Calculated properties

compound  space group  case  functional  result
La2YBiO4Te2  Amm2  -1% uniaxial strain along [010]  DFT (r2SCAN)  length of lattice vector a 5.740 Å; unit cell dimension b 5.669 Å; c lattice constant 12.89 Å; calculated density 7.087 g/cm^3; mean NN distance 2.535 Å; shortest center-to-vertex distance in the O coordination polyhedron 2.261 Å
Mo-Pd-Pt compound Mo₄Pd₅Pt₃  C2, monoclinic  -  SOGGA  average volume per atom 14.5 A^3/atom
Hg₃MgS₄ (mercury magnesium sulfide)  Amm2, orthorhombic  -  DFT (r2SCAN)  softest optical mode frequency at q = 0 (negative if unstable) 16.20 cm⁻¹
Sn₆GeSi₅  P3m1, trigonal  -  DFT (PBEsol)  average volume per atom 27.0 A^3/atom
In₂BiO₅ (indium bismuth oxide)  C2/c, monoclinic  -  DFT (r2SCAN)  calculated band gap 0.00 eV
WTa3Te8  P-6m2  at 4 GPa  r2SCAN+rVV10  electronic DOS in a window of about ±0.4 eV centered on the Fermi energy 0.534 states/eV per atom
Ce-Pd-Al-In compound CePd₂Al₃In₅  Cm, monoclinic  (100) plane strained biaxially by +3%, remaining dimensions unchanged  DFT (r2SCAN)  magnetic moment per atom 0.10 Bohr magnetons per atom
NbTa5Mo6  Immm  at 6 GPa  DFT (r2SCAN)  longest Nb bond length in the first coordination shell 2.760 Å; volume change -2.396 %
Li₄HF₃  Pm3̄m, cubic  -  DFT (PBEsol)  formation energy per atom -2.33 eV/atom
Pd₆Ag₂B (palladium silver boride)  Fm3̄m, cubic  -  WC  electronic DOS in a window of about ±0.2 eV centered on the Fermi energy 0.475 states/eV per atom
Nb4Zn  Fmmm  -  DFT (r2SCAN)  calculated density 8.393 g/cm^3; mean NN distance 2.769 Å; length of lattice vector a 3.398 Å; unit cell dimension b 4.372 Å; c lattice constant 23.28 Å; average Zn-site bond length (14 nearest neighbors) 2.967 Å
La₆GePb₂  Amm2, orthorhombic  -  DFT (r2SCAN)  electronic DOS in a window of about ±0.2 eV centered on the Fermi energy 0.799 states/eV per atom